When Ba2CuTi2F14 (C2/c) is calculated with r2SCAN, the nearest-neighbour Ti–F distance is 1.81 angstrom, the nearest-neighbour Cu–F distance is 1.82 angstrom and the nearest-neighbour Ba–F distance is 2.60 angstrom.

We ran r2SCAN+rVV10 on SbI5F6 (P-1) and found that its nearest-neighbour Sb–F distance is 1.88 angstrom and its distance between nearest iodine atoms is 2.68 angstrom.